DFT-HSE06 run on cesium yttrium tin chloride (CsYSnCl6) (space group P312, trigonal), (11-20) surface, 3.6-Å-thick slab (remark: doubtful: it includes the strain energy of another functional's geometry) finished: E_surf = 0.16 J m-2
DFT-r2SCAN run on La-In-Sn compound LaIn2Sn (space group P4/mmm, tetragonal), substitutional Ba on the La site, substitution level 1/8 finished: substitution energy = 1.02 eV
DFT-HSE06 run on body-centered cubic elemental sodium (111) surface, 4.8-Å-thick slab (remark: doubtful) finished: density of states within about 0.2 eV of the Fermi energy = 0.499 states/eV per atom
DFT-PBEsol run on As1 Bi2 Hf4 P1 (space group P-3m1, trigonal) finished: density of states within about 0.4 eV of the Fermi energy = 0.286 states/eV per atom
DFT-HSE06 run on cesium strontium bromide (CsSrBr3) (space group R-3, rhombohedral), (11-20) surface, 8.1-Å-thick slab finished: E_surf = 0.15 J m-2
vdW-DF-cx run on ZrWMo2S8 (space group P-6m2), Re substituting for Mo, 1 in 6 finished: density of states within about 0.4 eV of the Fermi energy = 0.269 states/eV per atom
DFT-r2SCAN run on potassium lanthanum tantalum oxide (KLa2TaO6) (space group R3, rhombohedral), neutral Ta on the La site (site 2 of 2), vs. pure elements, 30 atoms/cell finished: E_form = 4.32 eV
DFT-PBEsol run on Pd9CuSn2 (space group P4/mmm), Ag substituting for Pd (site 1 of 4), 1 in 18 finished: substitution energy = 0.03 eV
DFT-r2SCAN run on titanium telluride (Ti3Te4) (space group C2/m, monoclinic), (110) surface, 10.7-Å-thick slab finished: mean nearest-neighbour (NN) spacing = 2.676 Å, vertical distance between the film's topmost and bottommost nuclei = 10.36 Å, shortest nearest-neighbor distance = 2.583 Å
HISS run on Ag2 Ga2 S1 Se3 (100) surface (space group C2, monoclinic), 16.3-Å-thick slab finished: EA = 4.64 eV
rev-vdW-DF2 run on RuRh5Al6 (space group Immm) finished: density of states within about 0.4 eV of the Fermi energy = 0.174 states/eV per atom
HSE12 run on Pt-Pd compound PtPd (space group P-6m2, hexagonal), (11-20) surface, 12.2-Å-thick slab finished: vacuum work function = 5.01 eV
DFT-HSE06 run on Ge1 Si3 W2 (space group P2_1/m, monoclinic) (remark: doubtful: it includes the strain energy of another functional's geometry) finished: ΔEf = -0.25 eV/atom
r2SCAN+SOC run on Hf-Sn compound Hf5Sn4 (space group P6_3/mcm, hexagonal) finished: density of states within about 0.4 eV of the Fermi energy = 0.495 states/eV per atom
DFT-HSE06 run on lanthanum palladium antimonide (LaPdSb2) (space group P4/nmm, tetragonal), (100) surface, 6.7-Å-thick slab finished: vacuum work function = 3.97 eV
DFT-HSE06 run on Sr-Ag compound Sr3Ag11 (space group C2/m, monoclinic), substitutional La on the Sr site (16-fold site), substitution level 1/6 finished: substitution energy = -0.21 eV
DFT-PBEsol run on Mg2Zn4S5Se (space group Cm), neutral Cu interstitial, 36-atom cell, from the pure elements finished: E_form = 2.63 eV
DFT-HSE06 run on K2NiF4-type C2S (100) surface, 5.3-Å-thick slab finished: calculated E_gap = 3.23 eV
SG4 run on Ir1 P1 Te1 (001) surface (space group P2_13, cubic), 15.1-Å-thick slab finished: EA = 4.51 eV
HSE12s run on tantalum gallium nitride (Ta4Ga2N) (space group Pbam, orthorhombic), (100) surface, 10.8-Å-thick slab (remark: doubtful: it includes the strain energy of another functional's geometry) finished: E_surf = 2.86 J m-2
DFT-HSE06 run on cesium sodium fluoride (CsNa2F3) (space group Immm, orthorhombic) finished: atomic volume = 17.8 Å³ per atom
r2SCAN+SOC run on Ge2 Sb1 Se3 (space group P2_1/m, monoclinic) finished: calculated E_gap = 0.00 eV
DFT-HSE06 run on Mg-In-Sn compound Mg7InSn2 (space group I4/mmm, tetragonal), (100) surface, 7.2-Å-thick slab finished: vacuum work function = 3.95 eV
BEEF-vdW run on As1 Ga5 N1 Sb3 (space group Cm, monoclinic) (remark: doubtful: it includes the strain energy of another functional's geometry) finished: ΔEf = -0.05 eV/atom